1. Li3V2(HPO4)2(PO4)2 (space group P1): r²SCAN+U shifted to the HSE06 gap refractive index at 589 nm (at 39° from c) 1.06, refractive index at 589 nm (at 45° from b) 1.63, refractive index at 589 nm (at 13° from a) 1.82
2. K3VP2O8 (space group No. 164): r²SCAN+U shifted to the HSE06 gap refractive index at 589 nm (across c) 1.70, refractive index at 589 nm (along c) 1.68
3. CeLaLi2F8 (space group No. 82): r²SCAN+U shifted to the HSE06 gap refractive index at 589 nm (across c) 1.48, refractive index at 589 nm (along c) 1.50
4. ScLi3P2 (space group No. 164): r²SCAN shifted to the HSE06 gap refractive index at 589 nm (across c) 4.34, refractive index at 589 nm (along c) 3.85
5. SrCaFeP2O8 (space group No. 2): r²SCAN+U shifted to the HSE06 gap refractive index at 589 nm (at 9° from b) 1.70, refractive index at 589 nm (at 38° from c) 1.71, refractive index at 589 nm (at 51° from a) 1.72
6. ordered Na0.5Li0.5TaSe2 (space group No. 164): r²SCAN shifted to the HSE06 gap refractive index at 589 nm (across c) 4.95, refractive index at 589 nm (along c) 3.43
7. InSrP (space group No. 156): r²SCAN+rVV10 shifted to the HSE06 gap refractive index at 589 nm (across c) 4.26, refractive index at 589 nm (along c) 4.21
8. SbO2F (space group No. 15): r²SCAN shifted to the HSE06 gap refractive index at 589 nm (nearly perpendicular to the bc plane) 1.76, refractive index at 589 nm (along b) 1.93, refractive index at 589 nm (at 8° from c) 2.02
9. K2Fe(SO4)2·2H2O (space group P-1): r²SCAN+U shifted to the HSE06 gap refractive index at 589 nm (at 20° from c) 1.57, refractive index at 589 nm (at 60° from b) 1.59, refractive index at 589 nm (at 25° from a) 1.60
10. VMnCs2Se4 (space group No. 70): r²SCAN+rVV10 shifted to the HSE06 gap refractive index at 589 nm (along a) 3.30, refractive index at 589 nm (along b) 2.22, refractive index at 589 nm (along c) 2.19
11. U2CeCs2Se6 (space group No. 12): r²SCAN+rVV10 shifted to the HSE06 gap refractive index at 589 nm (at 7° from a) 2.03, refractive index at 589 nm (along b) 2.05, refractive index at 589 nm (nearly perpendicular to the ab plane) 2.24
12. C7H14ClN10O6Pr (space group No. 2): r²SCAN+rVV10 shifted to the HSE06 gap refractive index at 589 nm (at 33° from a) 1.60, refractive index at 589 nm (at 44° from b) 1.75, refractive index at 589 nm (at 42° from c) 1.81
13. KNa2P3O6N3H3·2H2O (space group No. 2): r²SCAN shifted to the HSE06 gap refractive index at 589 nm (at 35° from a) 1.57, refractive index at 589 nm (along c) 1.58, refractive index at 589 nm (at 47° from b) 1.60
14. PdCdH2F8 (space group No. 12): r²SCAN+rVV10 shifted to the HSE06 gap refractive index at 589 nm (along b) 1.59, refractive index at 589 nm (at 7° from a) 1.64, refractive index at 589 nm (nearly perpendicular to the ab plane) 1.72
15. AgInS2O8 (space group No. 148): r²SCAN shifted to the HSE06 gap refractive index at 589 nm (across c) 1.72, refractive index at 589 nm (along c) 1.74
16. Na(ClO2)F2 (space group Cmcm): r²SCAN shifted to the HSE06 gap refractive index at 589 nm (along a) 1.82, refractive index at 589 nm (along b) 1.46, refractive index at 589 nm (along c) 1.64
17. SrSe3 (space group No. 7): r²SCAN+rVV10 shifted to the HSE06 gap refractive index at 589 nm (nearly perpendicular to the ab plane) 2.76, refractive index at 589 nm (along b) 2.75, refractive index at 589 nm (at 4° from a) 4.12
18. ordered Rb1.5Li1.5Sb (space group No. 166): r²SCAN+rVV10 shifted to the HSE06 gap refractive index at 589 nm (across c) 3.23, refractive index at 589 nm (along c) 3.03
19. NaSnO5As (space group No. 15): r²SCAN shifted to the HSE06 gap refractive index at 589 nm (nearly perpendicular to the bc plane) 1.76, refractive index at 589 nm (along b) 1.79, refractive index at 589 nm (at 10° from c) 1.81
20. C16H8Cl2N2O2S2 (space group No. 2): r²SCAN+rVV10 shifted to the HSE06 gap refractive index at 589 nm (nearly perpendicular to the bc plane) 1.48, refractive index at 589 nm (at 38° from b) 2.06, refractive index at 589 nm (at 36° from c) 2.55
21. VCaTeO6 (space group No. 163): r²SCAN shifted to the HSE06 gap refractive index at 589 nm (across c) 2.07, refractive index at 589 nm (along c) 1.88
22. V2MnBaO8 (space group No. 147): r²SCAN+U shifted to the HSE06 gap refractive index at 589 nm (across c) 2.23, refractive index at 589 nm (along c) 2.21
23. YAs2O4Cl (space group No. 90): r²SCAN shifted to the HSE06 gap refractive index at 589 nm (across c) 2.17, refractive index at 589 nm (along c) 2.10
24. Fe21O23 (space group No. 1): r²SCAN+U shifted to the HSE06 gap refractive index at 589 nm (at 34° from c) 2.34, refractive index at 589 nm (at 27° from b) 2.36, refractive index at 589 nm (at 56° from a) 2.53
25. InAlF4 (space group I4/mcm): r²SCAN shifted to the HSE06 gap refractive index at 589 nm (across c) 1.92, refractive index at 589 nm (along c) 1.73
26. Tl2CO3 (space group No. 12): r²SCAN+rVV10 shifted to the HSE06 gap refractive index at 589 nm (perpendicular to the bc plane) 2.09, refractive index at 589 nm (along c) 2.28, refractive index at 589 nm (along b) 2.33
27. Sr2SnS3F2 (space group Pnma): r²SCAN shifted to the HSE06 gap refractive index at 589 nm (along a) 2.17, refractive index at 589 nm (along b) 2.28, refractive index at 589 nm (along c) 2.12
28. K2RbBN2 (space group No. 139): r²SCAN shifted to the HSE06 gap refractive index at 589 nm (across c) 1.78, refractive index at 589 nm (along c) 1.94
29. ULiK2Te4 (space group No. 10): r²SCAN+rVV10 shifted to the HSE06 gap refractive index at 589 nm (along b) 2.57, refractive index at 589 nm (at 45° from c) 2.46, refractive index at 589 nm (at 28° from a) 2.97
30. C6H11N2O4P (space group No. 2): r²SCAN+rVV10 shifted to the HSE06 gap refractive index at 589 nm (at 28° from a) 1.54, refractive index at 589 nm (at 41° from b) 1.75, refractive index at 589 nm (at 45° from c) 1.82
31. HfMnNa2Te4 (space group No. 10): r²SCAN+rVV10 shifted to the HSE06 gap refractive index at 589 nm (at 5° from c) 3.15, refractive index at 589 nm (along b) 3.46, refractive index at 589 nm (nearly perpendicular to the bc plane) 3.60
32. LiPF (space group No. 164): r²SCAN+rVV10 shifted to the HSE06 gap refractive index at 589 nm (across c) 2.61, refractive index at 589 nm (along c) 1.94